ReSrO3 [C2/m], (001) facet, 12.5 Å thick by r²SCAN -> surface energy 1.19 J/m2
Mn3B4 [Immm], (100) facet, 5.8 Å thick by PBEsol -> surface energy 3.40 J/m2
LaScNi2Sn2 [P-3m1], (10-10) surface, 15.3 Å film by r2SCAN+SOC (remark: doubtful: it includes the strain energy of another functional's geometry) -> surface energy 1.64 J/m2
Hf4GeC2Bi [P-6m2], (11-20) facet, 8.3 Å thick by AM05 (remark: doubtful: it includes the strain energy of another functional's geometry) -> surface energy 2.06 J/m2
W4MoSi10 [C2/m], (001) surface, 14.8 Å film by PBEsol -> surface energy 2.44 J/m2
Al3CrLa2 [P6_3/mmc], (10-10) facet, 4.9 Å thick by PBEsol+SOC (remark: doubtful: it includes the strain energy of another functional's geometry) -> surface energy 1.10 J/m2
Ga2AsSb [I-42d], (110) facet, 8.4 Å thick by MACE-MPA-0 (machine-learned potential) -> surface energy 0.48 J/m2
Ru2MoTi3 [P4/mmm], (110) facet, 8.7 Å thick by PET-OMat-S (machine-learned potential) -> surface energy 2.40 J/m2
Zr5TiC6 [C2/m], (100) surface, 13.8 Å film by r2SCAN+SOC (remark: doubtful: it includes the strain energy of another functional's geometry) -> surface energy 1.62 J/m2
MgPb3SnS5 [R3m], (11-20) surface, 6.1 Å film by r²SCAN -> surface energy 0.49 J/m2
Ni4YbP2 [P4_2/mnm], (001) facet, 3.5 Å thick by r2SCAN+rVV10 (remark: doubtful: it includes the strain energy of another functional's geometry) -> surface energy 2.08 J/m2
YCu4Zn2 [I4/mmm], (100) surface, 15.9 Å film by PBEsol -> surface energy 1.63 J/m2
triclinic WCuO4, (110) facet, 3.4 Å thick by HSE06 (remark: not the ground state) -> surface energy 0.31 J/m2
KRb4F5 [I4/m], (001) facet, 11.1 Å thick by HISS (remark: doubtful: it includes the strain energy of another functional's geometry) -> surface energy 0.17 J/m2
SnZn5Sc6 [Cmmm], (010) facet, 7.1 Å thick by HSE06 (remark: doubtful: it includes the strain energy of another functional's geometry) -> surface energy 1.47 J/m2
Lu2O3 [R-3c], (0001) surface, 9.8 Å film by r2SCAN+D3(BJ) -> surface energy 1.98 J/m2
NbTa2P [Cmcm], (010) facet, 9.6 Å thick by PET-OMAD-S (machine-learned potential) -> surface energy 2.49 J/m2
Ti3Se4 [C2/m], (010) facet, 3.5 Å thick by PET-MAD-S 1.6 (machine-learned potential) -> surface energy 0.51 J/m2
Pt2Ni [I4/mmm], (100) surface, 6.8 Å film by N12 (remark: doubtful: it includes the strain energy of another functional's geometry) -> surface energy 2.20 J/m2
Ti5In2Bi [I4/mmm], (100) surface, 4.2 Å film by HSE06 (remark: doubtful: it includes the strain energy of another functional's geometry) -> surface energy 1.39 J/m2
LaNiGe2 [Cmcm], (001) surface, 8.4 Å film by r2SCAN+rVV10 -> surface energy 1.34 J/m2
Ca2SrN2 [P-3m1], (11-20) facet, 5.9 Å thick by r2SCAN+rVV10 -> surface energy 1.33 J/m2
Sr2MgAg [P4/mmm], (110) surface, 8.3 Å film by HSE06 (remark: doubtful: it includes the strain energy of another functional's geometry) -> surface energy 0.45 J/m2
cotunnite-type EuCl2, (010) facet, 4.4 Å thick by r²SCAN -> surface energy 0.14 J/m2
CaBa2S3 [Immm], (100) facet, 6.4 Å thick by PET-MAD-S 1.6 (machine-learned potential) -> surface energy 0.88 J/m2
Co5Fe2Si [Pbam], (100) facet, 4.8 Å thick by r²SCAN -> surface energy 2.45 J/m2
BiYBa [I4/mmm], (001) facet, 9.1 Å thick by HSEsol (remark: doubtful: it includes the strain energy of another functional's geometry) -> surface energy 0.28 J/m2
WO2 [Fm-3m], (110) facet, 6.9 Å thick by r2SCAN+rVV10 (remark: doubtful: it includes the strain energy of another functional's geometry) -> surface energy 1.35 J/m2
In4TaTi5 [P4/mmm], (110) facet, 8.3 Å thick by PET-OMat-S (machine-learned potential) -> surface energy 1.24 J/m2
NbHf2TiC4 [R3m], (11-20) facet, 4.8 Å thick by PBEsol -> surface energy 3.83 J/m2
Pd3InSn [C2/m], (100) surface, 4.9 Å film by PBEsol -> surface energy 1.03 J/m2
ScSbSe [P4/nmm], (110) facet, 10.7 Å thick by HISS (remark: doubtful: it includes the strain energy of another functional's geometry) -> surface energy 0.43 J/m2